Calculated properties

Compound, System, Method, Remark, Result
"oxygen interstitial (O_i) in low-density amorphous InGaZnO4, density 5.53 g/cc", "at a site where it rests at charge 0 as a peroxide ion, with O bonded to Zn at 1.98 Å, In at 2.17 Å, and O bonded to Ga at 1.99 Å, Zn at 2.05 Å, In at 2.57 Å", HSE06 (relaxed in HSE06), "a learned potential made the glass; not checked against measurements, and a related check on crystals missed; one site in one model", defect correlation energy U_eff -0.69 eV
interstitial H near the interface of SiO2 on the polar faces of 4H-SiC, "4.1 Å into the amorphous SiO2 from interface 2, the C face, (000-1), of 4H-SiC against SiO2, bonded to 1 O at charge +1, bonded to 1 Si at charge -1", DFT (r2SCAN), one site in one model; the same calculation in HSE06 missed its lab check, effective correlation energy U for defect charge q = 0 -1.52 eV